At the r2SCAN+U level, CuFeO(PO4) in Pnma, #62 shows a magnetization M of 0.00 μB per atom.
At the r²SCAN level, TbMoO4F in P2_1/c, #14 (600 K) shows a force from third-order IFCs as % of that from second-order IFCs at classical thermal displacements of 20, a four-phonon scattering as a percentage of all scattering of heat-carrying phonons of 28 and a percentage of κ_lat carried by phonon coherences of 34.
At the r²SCAN level, CoTe in P63/mmc shows a minimum Co–Co interatomic distance of 2.67 angstrom and a NN Co–Te separation of 2.68 angstrom.
At the r2SCAN+rVV10 level, AlGeTe in R-3m, #166 (600 K) shows a lattice thermal conductivity of 8.6 W m⁻¹ K⁻¹, a lattice thermal conductivity κ_l in the absence of isotopic disorder of 9.0 W m⁻¹ K⁻¹, a phonon thermal conductivity κ_ph in grains of size 100 nm of 5.1 W m⁻¹ K⁻¹, a lattice thermal diffusivity (D_lat) of 6.0 mm²/s, a volumetric heat capacity at constant volume of 1.44 MJ/(m³ K) and an anharmonic phonon line width in % of frequency (heat-capacity-weighted average) of 1.0.
At the r2SCAN + SOC level, Be2SnSiP4 in I-4, #82 shows an intrinsic Seebeck coefficient along the a axis at 600 K of -58 uV/K, an intrinsic Seebeck coefficient along the a axis at 900 K of -13 uV/K, an intrinsic S_cc(600 K) of 446 uV/K and an intrinsic S_cc(900 K) of 357 uV/K.
According to r2SCAN + SOC, mobile electrons in Ba2Bi2O5 in P4/mmm, #123 (remark: The undoped crystal's own electrons and holes change the coefficient by 10 μV/K or more up to 10²⁰ per cm³ at 300 K, up to 10²⁰ at 600 K and up to 10²¹ at 900 K, and the second set's often at heavier doping and lower temperature too. Those values hang on the overlap, and on giving electrons and holes the same relaxation time. r2SCAN can close a real gap. HSE06 gives these bands no gap) has a 300 K Seebeck coefficient when doped to 1e+18 carriers per cubic centimeter of -14 uV/K, a 300 K Seebeck coefficient when doped to 1e+19 carriers per cubic centimeter of -14 uV/K, a 300 K Seebeck coefficient when doped to 1e+20 carriers per cubic centimeter of -15 uV/K and a 300 K Seebeck coefficient when doped to 1e+21 carriers per cubic centimeter of -18 uV/K.
At the r²SCAN level, La3CdAlS7 in P6_3, #173 (300 K) shows a median free path ℓ of the phonons that carry heat of 51 nm, a median v_g of heat-carrying phonons of 2.4 km s⁻¹ and a median τ of heat-carrying phonons of 15 ps.
At the r²SCAN level, TiSn2O4 in P4_2/mbc, #135 shows a centre of the most intense infrared absorption band of 405 cm^-1, an integrated molar absorption coefficient of the strongest IR band of 3267 km/mol, a summed IR intensity ΣI_IR of 9764 km/mol and a highest longitudinal-optic (LO) polar mode frequency of 645 cm^-1.